DFT results

| Compound | System | Functional | Result |
|---|---|---|---|
| a 5-atom Bi cluster on Ta(110) | lowest flat-lying form | r2SCAN+rVV10 | shortest Bi-Bi distance within the cluster 3.20 Å; shortest distance to a surface Ta atom 2.84 Å; net Bader charge on the cluster -1.93 e; net Hirshfeld spin moment on the cluster 0.0 μB; adhesion energy against the free cluster frozen in this shape (positive if bound) 16.38 eV |
| supported Bi_3 cluster on a single layer of WSe2 | lowest-energy structure lying parallel to the surface | r2SCAN+rVV10 | shortest Bi-Bi distance within the cluster 2.86 Å; shortest distance to a surface Se atom 3.45 Å; net Bader charge on the cluster 0.16 e; net Hirshfeld spin moment on the cluster 0.7 μB; adhesion energy against the free cluster frozen in this shape (positive if bound) 0.69 eV |